Computed values

According to r2SCAN, against HSE06's band edges, V on Ga's site in wurtzite GaN [P63mc] has a donor CTL below the CB minimum of 1.18 eV and a deepest defect energy level (above the VBM or below the CBM, whichever is closer) of 1.27 eV.
At the r2SCAN, against HSE06's band edges level, antimony substituting for zirconium (Sb_{Zr}) in Zr2ON2 [C2/m] shows a donor CTL below the CB minimum of 0.57 eV, an energy of the defect's acceptor level (E_VBM = 0) of 2.32 eV and a deepest defect energy level (above the VBM or below the CBM, whichever is closer) of 0.57 eV.